First-principles data

* LaAg2Au2 (I4/mmm): r2SCAN meta-GGA nearest-neighbour Au–Au distance 2.77 angstrom, nearest-neighbour bond length d(Ag–Au) 2.82 angstrom, nearest-neighbour bond length d(La–Au) 3.20 angstrom
* Sr3AcV2O8 (C2): r2SCAN+U nearest-neighbour bond length d(V–O) 1.86 angstrom, nearest-neighbour bond length d(Ac–O) 2.46 angstrom, nearest-neighbour bond length d(Sr–O) 2.49 angstrom
* CaPd2Pt (R-3m): r2SCAN meta-GGA nearest-neighbour Pd–Pd distance 2.66 angstrom, nearest-neighbour bond length d(Pd–Pt) 2.68 angstrom, nearest-neighbour bond length d(Ca–Pd) 3.06 angstrom, nearest-neighbour bond length d(Ca–Pt) 3.09 angstrom
* Ca2ScPuO6 (P21/c): r2SCAN meta-GGA nearest-neighbour bond length d(Sc–O) 2.11 angstrom, nearest-neighbour bond length d(Pu–O) 2.12 angstrom, nearest-neighbour bond length d(Ca–O) 2.33 angstrom
* V(PO4)F (C2/c): r2SCAN+U nearest-neighbour bond length d(P–O) 1.52 angstrom, nearest-neighbour bond length d(V–O) 1.84 angstrom, nearest-neighbour bond length d(V–F) 1.94 angstrom
* LaYPt10 (Pmmm): r2SCAN meta-GGA nearest-neighbour Pt–Pt distance 2.66 angstrom, nearest-neighbour bond length d(Y–Pt) 3.05 angstrom, nearest-neighbour bond length d(La–Pt) 3.12 angstrom
* Ba4HfIr3O12 (R-3m): r2SCAN meta-GGA nearest-neighbour bond length d(Ir–O) 2.00 angstrom, nearest-neighbour bond length d(Hf–O) 2.06 angstrom, nearest-neighbour bond length d(Ba–O) 2.83 angstrom
* KLiSbBr6 (P312): r2SCAN+rVV10 nearest-neighbour bond length d(Li–Br) 2.70 angstrom, nearest-neighbour bond length d(Sb–Br) 2.70 angstrom, nearest-neighbour bond length d(K–Br) 3.22 angstrom
* CeNiGe (P63/mmc): r2SCAN meta-GGA nearest-neighbour bond length d(Ni–Ge) 2.41 angstrom, nearest-neighbour bond length d(Ce–Ni) 3.08 angstrom
* MgGa2Ge (P4/mmm): r2SCAN meta-GGA nearest-neighbour Ga–Ga distance 2.86 angstrom, nearest-neighbour bond length d(Mg–Ge) 2.86 angstrom
* KNaSnS2 (C2/m): r2SCAN+rVV10 nearest-neighbour bond length d(Sn–S) 2.43 angstrom, nearest-neighbour bond length d(Na–S) 2.79 angstrom, nearest-neighbour bond length d(K–S) 3.05 angstrom
* Ca2CdNpO6 (R3): r2SCAN+U nearest-neighbour bond length d(Np–O) 2.07 angstrom, nearest-neighbour bond length d(Cd–O) 2.25 angstrom, nearest-neighbour bond length d(Ca–O) 2.31 angstrom